Calculated properties

compound, system, theory, q_IAO(Ba) [e], intrinsic atomic orbital charge on the ammonia ligand [e], IAO partial charge of the OH ligand [e], mean IAO partial charge on the H₂O ligands [e], partial charge on the most positive H atom from intrinsic atomic orbital analysis [e]
[Ba(NH3)(OH)(H2O)6]+ in water, "distorted dodecahedral, singlet", ωB97M-V/SMD//B3LYP-D4 with no outer waters, 1.83, 0.03, -0.82, -0.01, 0.422